{"formula": "Al₅As₇Ga₃P", "sg": "R3m", "case": "3 GPa", "xc": "r2SCAN", "volume [Å³ per atom]": 22}
{"formula": "Al₂AsP", "sg": "Pmn2₁", "xc": "GW (G₀W₀@HSE06)", "calculated band gap [eV]": 2.5}
{"formula": "MgPb₂S₅Sn₂", "sg": "R3m", "xc": "PET-OMAD-S (machine-learned potential)", "volume [Å³ per atom]": 23}
{"formula": "CuTa₉", "sg": "Cmmm", "xc": "PET-OMat-S (machine-learned potential)", "volume [Å³ per atom]": 18}